DFT results

[PBEsol] MgZnO2 (space group No. 25): mean atomic volume = 9.5 Å3/atom